Q: What does DFT (r2SCAN) give for an In atom (bonded to 5 O; 3.84 Å from the defect) at an O vacancy holding one H (charge +1; as H on metal; the missing O was bonded to 1 In and 3 Zn; nearest metals Zn at 1.9 Å, Zn at 2.0 Å, In at 2.4 Å, Zn at 2.8 Å and Zn at 3.1 Å) in amorphous In-Zn oxide (In:Zn = 1:5) (remark: such values missed their lab check, which had only other elements; a learned potential made the glass)?
A: The quadrupole coupling constant C_Q of ¹¹⁵In is 242 MHz and the electric-field-gradient (EFG) asymmetry η is 0.59.

Q: What does DFT (r2SCAN) give for an In atom (bonded to 5 O at 2.05 to 2.23 Å) in amorphous indium gallium zinc oxide with an atomic ratio of In:Ga:Zn = 1:1:4 (quenched sample no. 3, free of defects) (remark: such values missed their lab check, which had only other elements; a learned potential made the glass; the sign means little, as η is near 1)?
A: The quadrupole coupling constant C_Q of ¹¹⁵In is 244 MHz and the electric-field-gradient (EFG) asymmetry η is 0.98.

Q: What does DFT (r2SCAN) give for an In atom (bonded to 5 O at 2.12 to 2.20 Å) in amorphous-phase InGaZnO₄ (quenched sample no. 3, free of defects) (remark: such values missed their lab check, which had only other elements; a learned potential made the glass)?
A: The quadrupole coupling constant C_Q of ¹¹⁵In is 219 MHz and the electric-field-gradient (EFG) asymmetry η is 0.32.

Task: estimate the DFT (r2SCAN) result for an In atom (bonded to 4 O; 3.56 Å from the defect) at interstitial H (charge +1; as a hydroxyl; nearest metals Zn at 2.3 Å, In at 2.5 Å, Zn at 2.6 Å, In at 2.7 Å and Zn at 3.2 Å) in amorphous indium gallium zinc oxide with an atomic ratio of In:Ga:Zn = 1:1:2 (remark: such values missed their lab check, which had only other elements; a learned potential made the glass).
Answer: quadrupole coupling constant C_Q of ¹¹⁵In -350 MHz and electric-field-gradient (EFG) asymmetry η 0.39

Task: estimate the HSE06 on r2SCAN geometries result for an In atom (bonded to 6 O; 3.11 Å from the defect) at interstitial H (charge +1; as a hydroxyl; nearest metals In at 2.5 Å, In at 2.6 Å, In at 2.7 Å, In at 2.9 Å and In at 3.1 Å) in amorphous indium gallium zinc oxide with an atomic ratio of In:Ga:Zn = 10:1:1 (remark: such values missed their lab check, which had only other elements; a learned potential made the glass; includes a lasting rearrangement of the glass).
Answer: quadrupole coupling constant C_Q of ¹¹⁵In -222 MHz

Q: What does LAK on r2SCAN geometries give for an In atom (bonded to 5 O; 3.69 Å from the defect) (the lower in coupling of 2 such) at an O vacancy holding one H (charge -1; as H on metal; the missing O was bonded to 1 In and 3 Zn; nearest metals Zn at 1.5 Å, Zn at 1.7 Å, Zn at 1.8 Å, Zn at 2.6 Å and Zn at 2.9 Å) in amorphous oxide of In and Zn in the atomic ratio 1:3 (remark: such values missed their lab check, which had only other elements; a learned potential made the glass; metals trap two of the electrons, and in HSE06 such forms are almost never as stable as charge +1)?
A: The quadrupole coupling constant C_Q of ¹¹⁵In is -287 MHz.

Task: estimate the DFT (r2SCAN) result for an In atom (bonded to 5 O; 3.65 Å from the defect) at an O vacancy holding two H (charge 0; as two H on metals; the missing O was bonded to 4 In; nearest metals In at 2.1 Å, In at 2.4 Å, In at 2.7 Å, In at 2.8 Å and In at 3.5 Å) in amorphous-phase In₂O₃ (remark: such values missed their lab check, which had only other elements; a learned potential made the glass; includes a lasting rearrangement of the glass).
Answer: quadrupole coupling constant C_Q of ¹¹⁵In 223 MHz and electric-field-gradient (EFG) asymmetry η 0.11

Q: What does DFT (r2SCAN) give for an In atom (bonded to 5 O; 3.20 Å from the defect) at an O vacancy holding one H (charge -1; as H on metal; the missing O was bonded to 1 In, 1 Ga and 2 Zn; nearest metals Zn at 1.6 Å, In at 2.0 Å, In at 2.2 Å, Zn at 2.3 Å and Ga at 3.0 Å) in amorphous indium gallium zinc oxide with an atomic ratio of In:Ga:Zn = 4:2:3 (remark: such values missed their lab check, which had only other elements; a learned potential made the glass; it may ionize in a larger cell; metals trap two of the electrons, and in HSE06 such forms are almost never as stable as charge +1)?
A: The quadrupole coupling constant C_Q of ¹¹⁵In is 155 MHz and the electric-field-gradient (EFG) asymmetry η is 0.57.

Q: What does LAK on r2SCAN geometries give for an In atom (bonded to 6 O; 3.23 Å from the defect) at an O vacancy holding one H (charge +1; as H on metal; the missing O was bonded to 1 In and 2 Ga; nearest metals Ga at 1.8 Å, In at 2.0 Å, Ga at 2.7 Å, Ga at 3.0 Å and In at 3.2 Å) in amorphous oxide of In and Ga in the atomic ratio 1:1 (remark: such values missed their lab check, which had only other elements; a learned potential made the glass)?
A: The quadrupole coupling constant C_Q of ¹¹⁵In is 179 MHz.

Q: What does DFT (r2SCAN) give for an In atom (bonded to 6 O at 2.07 to 2.40 Å) in amorphous indium gallium zinc oxide with an atomic ratio of In:Ga:Zn = 2:1:1 (quenched sample no. 7, free of defects) (remark: such values missed their lab check, which had only other elements; a learned potential made the glass)?
A: The quadrupole coupling constant C_Q of ¹¹⁵In is -218 MHz and the electric-field-gradient (EFG) asymmetry η is 0.64.

Task: estimate the LAK on r2SCAN geometries result for an In atom (bonded to 6 O; 3.56 Å from the defect) at interstitial H (charge -1; as H on metal; nearest metals In at 1.8 Å, Zn at 1.8 Å, In at 3.0 Å, Zn at 3.1 Å and Zn at 3.2 Å) in amorphous In-Ga-Zn oxide (In:Ga:Zn = 2:1:2) (remark: such values missed their lab check, which had only other elements; a learned potential made the glass; usually not the lowest form at this charge).
Answer: quadrupole coupling constant C_Q of ¹¹⁵In -87 MHz

Q: What does DFT (r2SCAN) give for an In atom (bonded to 5 O; 2.72 Å from the defect) at interstitial H (charge -1; as H on metal; nearest metals Zn at 1.6 Å, Zn at 1.6 Å, In at 2.7 Å, Zn at 3.1 Å and Zn at 3.2 Å) in amorphous indium gallium zinc oxide with an atomic ratio of In:Ga:Zn = 1:3:6 (remark: such values missed their lab check, which had only other elements; a learned potential made the glass; usually not the lowest form at this charge; includes a lasting rearrangement of the glass)?
A: The quadrupole coupling constant C_Q of ¹¹⁵In is -364 MHz and the electric-field-gradient (EFG) asymmetry η is 0.58.

Q: What does HSE06 on r2SCAN geometries give for an In atom (bonded to 5 O; 3.29 Å from the defect) at interstitial H (charge +1; as a hydroxyl; nearest metals Zn at 2.5 Å, Zn at 2.6 Å, In at 2.7 Å, In at 3.0 Å and Zn at 3.3 Å) in amorphous indium gallium zinc oxide with an atomic ratio of In:Ga:Zn = 5:1:6 (remark: such values missed their lab check, which had only other elements; a learned potential made the glass)?
A: The quadrupole coupling constant C_Q of ¹¹⁵In is 214 MHz.

Q: What does DFT (r2SCAN) give for an In atom (bonded to 6 O; 3.96 Å from the defect) at interstitial H (charge -1; as H on metal; nearest metals Ga at 1.8 Å, In at 1.9 Å, In at 2.7 Å, Ga at 2.9 Å and Ga at 3.4 Å) in amorphous In-Ga oxide (In:Ga = 1:2) (remark: such values missed their lab check, which had only other elements; a learned potential made the glass; usually not the lowest form at this charge; the sign means little, as η is near 1)?
A: The quadrupole coupling constant C_Q of ¹¹⁵In is 190 MHz and the electric-field-gradient (EFG) asymmetry η is 0.98.

Q: What does r2SCAN with semicore states give for an In atom (bonded to 5 O at 2.06 to 2.17 Å) in amorphous indium gallium zinc oxide with an atomic ratio of In:Ga:Zn = 3:1:2 (quenched sample no. 6, free of defects) (remark: such values missed their lab check, which had only other elements; a learned potential made the glass)?
A: The quadrupole coupling constant C_Q of ¹¹⁵In is 122 MHz.

Task: estimate the r2SCAN with semicore states result for an In atom (bonded to 6 O at 2.09 to 2.39 Å) in amorphous indium gallium zinc oxide with an atomic ratio of In:Ga:Zn = 2:2:1 (quenched sample no. 6, free of defects) (remark: such values missed their lab check, which had only other elements; a learned potential made the glass).
Answer: quadrupole coupling constant C_Q of ¹¹⁵In 244 MHz